DFT results

[HSE06] MgRuAs (P6̄2m), (101̄0) facet, thickness t = 11.6 Å: DOS within ~0.2 eV of EF = 0.420 states/eV per atom
[r2SCAN] HfSbTe (Immm), (100) surface, 5.8 Å film (remark: doubtful): DOS within ~0.2 eV of EF = 0.367 states/eV per atom
[PBEsol] Mg₂Ir₂Al (Immm): DOS within ~0.2 eV of EF = 0.426 states/eV per atom
[r2SCAN] CrFe₃Ir₄ (I4/mmm), (100) facet, thickness t = 3.7 Å (remark: doubtful): DOS within ~0.2 eV of EF = 1.041 states/eV per atom, electron spin polarization in an energy window around EF = -32.71 %, max. atomic spin moment ms = 3.213 μ_B